Simulation summary

Y₂RuSi₂ (P4/mbm) was studied in HSE06 hybrid DFT, where its DOS near EF (about ±0.2 eV) equals 0.329 states/eV per atom.
Within r2SCAN meta-GGA, WMoTiC₃ (P6̄) is found to have a DOS near EF (about ±0.2 eV) of 0.688 states/eV per atom.
Within HSE06 hybrid DFT, BaZrP2 (R-3m) is found to have a DOS near EF (about ±0.2 eV) of 0.093 states/eV per atom, a polycrystalline shear modulus in the Voigt-Reuss-Hill approximation of 48.18 GPa, a Young's modulus E in the Hill approximation of 119.3 GPa, an elastic stiffness constant C11 of 128.7 GPa, an elastic stiffness constant C12 of 36.58 GPa and an elastic stiffness constant C13 of 50.74 GPa.
Within DFT-LDA, Au2AgZn (R-3m) is found to have a DOS near EF (about ±0.2 eV) of 0.284 states/eV per atom and a mean magnitude of the group velocity on the Fermi surface of 10.87 10⁵ m/s.
Within DFT-LDA, AgCu2Al2 (P3m1) is found to have a DOS near EF (about ±0.2 eV) of 0.239 states/eV per atom.
Within LAK, PdGeSi (I4mm) is found to have a DOS near EF (about ±0.2 eV) of 0.376 states/eV per atom and a mean magnitude of the group velocity on the Fermi surface of 9.088 10⁵ m/s.
Hf₅Se (C2/m) was studied in GAM, where its DOS near EF (about ±0.2 eV) equals 1.107 states/eV per atom.
YRu₂P₂ (I4/mmm) was studied in DFT-LDA, where its DOS near EF (about ±0.2 eV) equals 0.368 states/eV per atom.
SrLaAu₂P₂ (P3̄m1) was studied in r2SCAN meta-GGA, where its DOS near EF (about ±0.2 eV) equals 0.345 states/eV per atom.
Within HSE12s, MoRuAg (I4mm) is found to have a DOS near EF (about ±0.2 eV) of 0.586 states/eV per atom, a mean magnitude of the group velocity on the Fermi surface of 5.209 10⁵ m/s, a polycrystalline shear modulus in the Voigt-Reuss-Hill approximation of 80.02 GPa, a Young's modulus E in the Hill approximation of 206.2 GPa, an elastic stiffness constant C11 of 295.4 GPa and an elastic stiffness constant C12 of 98.23 GPa.
B19 VPt (Pmma) (+3% [001] uniaxial strain) was studied in HSE06 hybrid DFT, where its DOS near EF (about ±0.2 eV) equals 0.814 states/eV per atom, its mean magnitude of the group velocity on the Fermi surface equals 4.061 10⁵ m/s, its energy difference ΔE with respect to the unstrained lattice equals 9.778 meV atom⁻¹ and its axial stress under uniaxial loading (tensile positive) equals 7.320 GPa.
Ti₃Pt₂Al (P4/mmm) was studied in TM, where its DOS near EF (about ±0.2 eV) equals 1.011 states/eV per atom.
Ag₂Si (R3̄m) was studied in AM05, where its DOS near EF (about ±0.2 eV) equals 0.234 states/eV per atom.
LaRhAs (I41md) (-0.75% biaxial strain in the (001) plane) was studied in rVV10, where its DOS near EF (about ±0.2 eV) equals 0.568 states/eV per atom.
Within HSEsol, beta-V₂H (C2/m) is found to have a DOS near EF (about ±0.2 eV) of 0.452 states/eV per atom and a mean magnitude of the group velocity on the Fermi surface of 5.106 10⁵ m/s.
CsCl-type RuSi (Pm-3m) (-1.2% uniaxial strain along [111]) was studied in r2SCAN meta-GGA, where its DOS near EF (about ±0.2 eV) equals 0.097 states/eV per atom, its energy difference ΔE with respect to the unstrained lattice equals 1.339 meV atom⁻¹ and its axial stress under uniaxial loading (tensile positive) equals -3.002 GPa.
Within r2SCAN+rVV10, Ca₂Rh₃Co (R3̄m) is found to have a DOS near EF (about ±0.2 eV) of 0.817 states/eV per atom, a spin polarization ratio near the Fermi energy of -31.13 % and a maximum local spin moment of 1.816 Bohr magnetons.
PtAu (P6₃/mmc) was studied in DFT-LDA, where its DOS near EF (about ±0.2 eV) equals 0.590 states/eV per atom and its mean magnitude of the group velocity on the Fermi surface equals 6.283 10⁵ m/s.
V₅Fe (Cmmm) was studied in SCAN, where its DOS near EF (about ±0.2 eV) equals 0.929 states/eV per atom.
Within DFT (PBEsol), CdLaSn (P63/mmc) is found to have a DOS near EF (about ±0.2 eV) of 0.645 states/eV per atom, a polycrystalline shear modulus in the Voigt-Reuss-Hill approximation of 36.25 GPa, a Young's modulus E in the Hill approximation of 90.84 GPa, an elastic stiffness constant C11 of 123.5 GPa, an elastic stiffness constant C12 of 40.22 GPa and an elastic stiffness constant C13 of 46.43 GPa.
Within DFT-LDA, V₃Mn (P4/mmm) is found to have a DOS near EF (about ±0.2 eV) of 0.741 states/eV per atom and a mean magnitude of the group velocity on the Fermi surface of 4.911 10⁵ m/s.
Within r2SCAN meta-GGA, TiMo₂Nb₃C₃ (R3) is found to have a DOS near EF (about ±0.2 eV) of 0.445 states/eV per atom.
ordered Sn₀.₅Ge₀.₂₅Si₀.₂₅ (Pmm2) (at 2 gigapascals) was studied in SCAN, where its DOS near EF (about ±0.2 eV) equals 0.039 states/eV per atom.
Within HSE06 hybrid DFT, Ca₂PdAu (Fm3̄m) ((110) biaxial strain, ε = +0.5%) is found to have a DOS near EF (about ±0.2 eV) of 0.337 states/eV per atom, a mean magnitude of the group velocity on the Fermi surface of 8.570 10⁵ m/s, an energy difference ΔE with respect to the unstrained lattice of 0.247 meV atom⁻¹ and a mean in-plane normal stress in the tension-positive convention of 0.385 GPa.